Computed values

At the DFT-PBEsol level, a B11 TiCu(001) slab (d_slab = 11.7 Å) shows a workfunction of 4.26 eV.

According to DFT-PBEsol, AuP₂I (space group Pmma, #51) has a DOS within ~0.4 eV of E_F of 0.507 states/eV per atom.

According to DFT-PBEsol, Al₅GaN₆ (space group P31m, #157) (remark: without LO-TO splitting) has a top zone-centre optical mode of 719 cm⁻¹.

At the MACE-MPA-0 (machine-learned potential) level, SnGeSi₂O₈ (space group C2, #5) shows a Voigt–Reuss–Hill shear modulus of 24.58 GPa, an E_Hill of 50.38 GPa, a highest Γ-point phonon frequency of the simulation cell of 1042 cm⁻¹ and an enthalpy of mixing ΔH_mix from the C2221 end members GeSiO₄ and SnSiO₄ of -0.807 meV atom⁻¹.

According to MACE-MPA-0 (machine-learned potential), BaCaHfTiO₆ (space group I4̄, #82) has an enthalpy of mixing ΔH_mix from the I4̄2m end members BaCaTi₂O₆ and BaCaHf₂O₆ of 6.046 meV atom⁻¹.

According to MACE-MPA-0 (machine-learned potential), a NiCu₅(110) slab (space group P4/mmm, #123) (d_slab = 7.1 Å) has an E_surf of 1.57 J/m^2.

At the DFT-r2SCAN level, aluminum at the indium position in Zr₂InC MAX phase (substitution level 1/8) shows a DOS within ~0.4 eV of E_F of 0.285 states/eV per atom.

According to PET-MAD-S 1.6 (machine-learned potential), Zn₂PI (space group R3m, #160) has an average volume per atom of 25.8 A^3/atom.

According to DFT-PBEsol, the (11-20) surface of TaP (space group P-6m2) (13.1 Å film) has a workfunction of 4.22 eV.

At the DFT-PBEsol level, an Al₂Cu(001) slab (space group Immm, #71) (d_slab = 4.1 Å) shows an average nearest-neighbor distance ⟨d_NN⟩ of 2.697 angstrom, a film thickness (nucleus to nucleus) of 2.727 angstrom and a minimum interatomic distance of 2.697 angstrom.

At the DFT (LDA) level, a 2D sheet of WSTe (space group P3̄m1, #164) (N = 2 layers) shows an electron affinity χ of 3.42 eV.

At the DFT-r2SCAN level, zinc at the indium position (site 2 of 3) in a sheet of AlIn₃Se₄ (substitution level 1/9) shows a calculated widest band gap in the vicinity of the Fermi level of 1.898 eV and a calculated occupied-unoccupied gap of 0.000 eV.

According to DFT-PBEsol, palladium monoselenide (PdSe) (space group P6₃/mmc, #194) has a DOS within ~0.2 eV of E_F of 0.488 states/eV per atom and an avg. Fermi velocity v_F of 4.437 10⁵ m/s.

According to DFT-r2SCAN, B₂NP (space group R3m, #160) has a calculated VBM–CBM gap of 0.49 eV.

According to DFT-PBEsol, arsenic at the tin position in Nb₂CSn MAX phase (space group P6₃/mmc, #194) (substitution level 1/8) has a substitution energy of -0.26 eV.

At the DFT-PBE level, a Sc₃AlN₄(112̄0) slab (space group R3̄m, #166) (d_slab = 7.8 Å) shows an ionization energy of 3.37 eV.